Simulation summary

HSE06 hybrid DFT run on MgSc2HfO6 (R3, No. 146) (remark: without LO-TO splitting) finished: highest optical phonon frequency at Γ = 680 1/cm